{"compound": "c-In₂O₃", "system": "ruthenium substituting for indium (Ru_In), substitutional site 8a, coordination number 6 with O ligands, mean bond length at the site 2.18 Å", "method": "r2SCAN with HSE06 band edges", "remark": "such peaks were too low in GaN", "emission peak if radiative (hole capture at charge +1) [eV]": 1.14}
{"compound": "bixbyite Y₂O₃", "system": "interstitial molybdenum (Moᵢ)", "method": "r2SCAN with HSE06 band edges", "remark": "a lower state may be missing; an unsure finite-size correction; a charge may not be stable; such peaks were too low in GaN", "emission peak if radiative (hole capture at charge +2) [eV]": 2.04}
{"compound": "bromellite (BeO)", "system": "interstitial ruthenium (Ruᵢ)", "method": "r2SCAN with HSE06 band edges", "remark": "a lower state may be missing; an unsure finite-size correction; such peaks were too low in GaN", "emission peak if radiative (hole capture at charge +1) [eV]": 3.71}
{"compound": "α-Si₃N₄", "system": "platinum substituting for silicon (Pt_Si), Wyckoff 6c, CN = 4 (N), d_avg = 1.74 Å", "method": "r2SCAN with HSE06 band edges", "remark": "such peaks were too low in GaN", "emission peak if radiative (electron capture at charge 0) [eV]": 2.71}
{"compound": "InAl7N8", "space_group": "Cm", "system": "H on N's site, an ordered alloy, on the 4b site with 3 Al + 1 In neighbours at a mean 1.92 Å", "method": "r2SCAN with HSE06 band edges", "remark": "such peaks were too low in GaN", "emission peak if radiative (hole capture at charge 0) [eV]": 1.56}
{"compound": "zinc-blende BAs", "system": "antimony substituting for boron (Sb_B)", "method": "r2SCAN with HSE06 band edges", "remark": "an unsure finite-size correction; such peaks were too low in GaN", "emission peak if radiative (hole capture at charge +1) [eV]": 0.85}
{"compound": "ordered Ge₀.₂₅Si₀.₇₅", "space_group": "P4̄m2", "system": "iron substituting for silicon (Fe_Si), at the 2g position of the ordered alloy, a site surrounded by 2 Si and 2 Ge atoms at 2.38 Å on average", "method": "r2SCAN with HSE06 band edges", "remark": "such peaks were too low in GaN; this method missed its lab check on levels", "emission peak if radiative (hole capture at charge -1) [eV]": 0.45}
{"compound": "tetragonal PbTiO₃", "system": "copper substituting for titanium (Cu_Ti)", "method": "r2SCAN with HSE06 band edges", "remark": "such peaks were too low in GaN; this method missed its lab check on levels", "emission peak if radiative (hole capture at charge -3) [eV]": 1.24}
{"compound": "B3 AlP", "system": "interstitial tungsten (Wᵢ)", "method": "r2SCAN with HSE06 band edges", "remark": "a lower state may be missing; such peaks were too low in GaN", "emission peak if radiative (hole capture at charge 0) [eV]": 1.15}
{"compound": "ZrSiO₄", "space_group": "I4₁/amd", "system": "scandium substituting for zirconium (Sc_Zr)", "method": "r2SCAN with HSE06 band edges + a polaron self-interaction correction", "remark": "a charge may not be stable; such peaks were too low in GaN; this method missed its lab check on levels", "emission peak if radiative (electron capture at charge 0) [eV]": 4.50}
{"compound": "MgO", "system": "interstitial chromium (Crᵢ)", "method": "r2SCAN with HSE06 band edges", "remark": "a lower state may be missing; an unsure finite-size correction; such peaks were too low in GaN", "emission peak if radiative (electron capture at charge +3) [eV]": 1.64}
{"compound": "As2Se3", "space_group": "C2/m", "system": "C on Se's site, on the 4i site with 3 As neighbours at a mean 2.64 Å", "method": "r2SCAN+rVV10 with HSE06 band edges", "remark": "such peaks were too low in GaN; this method missed its lab check on levels", "emission peak if radiative (hole capture at charge -4) [eV]": 0.43}
{"compound": "2H-WSe₂", "system": "copper substituting for tungsten (Cu_W)", "method": "r2SCAN+rVV10 with HSE06 band edges", "remark": "such peaks were too low in GaN; this method missed its lab check on levels", "emission peak if radiative (electron capture at charge 0) [eV]": 0.82}
{"compound": "tausonite (SrTiO₃)", "system": "interstitial molybdenum (Moᵢ)", "method": "r2SCAN with HSE06 band edges", "remark": "a lower state may be missing; an unsure finite-size correction; such peaks were too low in GaN", "emission peak if radiative (hole capture at charge +5) [eV]": 1.11}
{"compound": "zinc-blende CdS", "space_group": "F-43m", "system": "C on S's site", "method": "r2SCAN with HSE06 band edges", "remark": "such peaks were too low in GaN", "emission peak if radiative (hole capture at charge -1) [eV]": 0.75}
{"compound": "4H-SiC", "system": "chromium substituting for silicon (Cr_Si), substitutional site 2b, coordination number 4 with C ligands, mean bond length at the site 1.89 Å", "method": "r2SCAN with HSE06 band edges", "remark": "such peaks were too low in GaN; this method missed its lab check on levels", "emission peak if radiative (electron capture at charge +1) [eV]": 2.34}
{"compound": "zinc-blende ZnSe", "space_group": "F-43m", "system": "interstitial N", "method": "r2SCAN with HSE06 band edges", "remark": "a lower state may be missing; such peaks were too low in GaN", "emission peak if radiative (electron capture at charge +1) [eV]": 1.30}
{"compound": "ferroelectric LiNbO₃", "system": "sulfur substituting for oxygen (S_O)", "method": "r2SCAN with HSE06 band edges", "remark": "such peaks were too low in GaN", "emission peak if radiative (electron capture at charge +1) [eV]": 1.80}
{"compound": "hexagonal La₂O₃", "space_group": "P3̄m1", "system": "nitrogen substituting for oxygen (N_O), site 1a, local environment La: 6, O: 6, mean bond length at the site 2.94 Å", "method": "r2SCAN with HSE06 band edges", "remark": "such peaks were too low in GaN; this method missed its lab check on levels", "emission peak if radiative (electron capture at charge 0) [eV]": 2.19}
{"compound": "tetragonal BaTiO₃", "space_group": "P4mm", "system": "lanthanum substituting for titanium (La_Ti)", "method": "r2SCAN with HSE06 band edges + a polaron self-interaction correction", "remark": "the perfect host is probably unstable at 0 K; such peaks were too low in GaN; this method missed its lab check on levels", "emission peak if radiative (electron capture at charge 0) [eV]": 1.81}
{"compound": "tetragonal GeO₂", "system": "gallium substituting for germanium (Ga_Ge)", "method": "r2SCAN with HSE06 band edges + a polaron self-interaction correction", "remark": "such peaks were too low in GaN; this method missed its lab check on levels", "emission peak if radiative (electron capture at charge 0) [eV]": 2.07}
{"compound": "ferroelectric LiTaO3", "space_group": "R3c", "system": "interstitial Ru", "method": "r2SCAN with HSE06 band edges", "remark": "a lower state may be missing; such peaks were too low in GaN", "emission peak if radiative (hole capture at charge +2) [eV]": 1.84}
{"compound": "GaN", "system": "antimony substituting for gallium (Sb_Ga)", "method": "r2SCAN with HSE06 band edges", "remark": "such peaks were too low in GaN", "emission peak if radiative (hole capture at charge +1) [eV]": 1.82}
{"compound": "hexagonal BN", "system": "interstitial nickel (Niᵢ)", "method": "r2SCAN+rVV10 with HSE06 band edges", "remark": "a lower state may be missing; such peaks were too low in GaN", "emission peak if radiative (electron capture at charge +1) [eV]": 2.07}
{"compound": "anatase TiO2", "space_group": "I41/amd", "system": "interstitial Cu", "method": "r2SCAN with HSE06 band edges", "remark": "a lower state may be missing; such peaks were too low in GaN", "emission peak if radiative (electron capture at charge +3) [eV]": 1.25}
{"compound": "alpha-AlF₃", "space_group": "R3̄c", "system": "interstitial tungsten (Wᵢ)", "method": "r2SCAN with HSE06 band edges", "remark": "a lower state may be missing; an unsure finite-size correction; such peaks were too low in GaN", "emission peak if radiative (electron capture at charge +3) [eV]": 3.41}
{"compound": "ordered Hf₀.₅Zr₀.₅O₂", "space_group": "P1̄", "system": "erbium substituting for zirconium (Er_Zr), ordered alloy", "method": "r2SCAN with HSE06 band edges + a polaron self-interaction correction", "remark": "a charge may not be stable; such peaks were too low in GaN; this method missed its lab check on levels", "emission peak if radiative (electron capture at charge 0) [eV]": 3.54}
{"compound": "ordered Ga₀.₁₂₅Al₀.₈₇₅N", "space_group": "Cm", "system": "arsenic substituting for aluminum (As_Al), alloy with ordered site occupancy, 2a crystallographic site with 4 adjacent nitrogen atoms, 1.90 Å away on average", "method": "r2SCAN with HSE06 band edges", "remark": "such peaks were too low in GaN", "emission peak if radiative (hole capture at charge 0) [eV]": 1.77}
{"compound": "alpha-TeO₂", "space_group": "P4₁2₁2", "system": "gallium substituting for tellurium (Ga_Te)", "method": "r2SCAN with HSE06 band edges", "remark": "a lower state may be missing; the carriers may be the host's own; a charge may not be stable; such peaks were too low in GaN", "emission peak if radiative (hole capture at charge -3) [eV]": 2.49}
{"compound": "Aurivillius-phase SrBi₂Ta₂O₉", "space_group": "Cmc2₁", "system": "gallium substituting for bismuth (Ga_Bi)", "method": "r2SCAN with HSE06 band edges", "remark": "a lower state may be missing; such peaks were too low in GaN", "emission peak if radiative (hole capture at charge -2) [eV]": 1.55}
{"compound": "orthorhombic Ta₃N₅", "system": "interstitial molybdenum (Moᵢ)", "method": "r2SCAN with HSE06 band edges", "remark": "a lower state may be missing; such peaks were too low in GaN", "emission peak if radiative (hole capture at charge +2) [eV]": 1.05}
{"compound": "corundum (Al₂O₃)", "system": "boron substituting for oxygen (B_O)", "method": "r2SCAN with HSE06 band edges", "remark": "a charge may not be stable; such peaks were too low in GaN", "emission peak if radiative (hole capture at charge +1) [eV]": 2.97}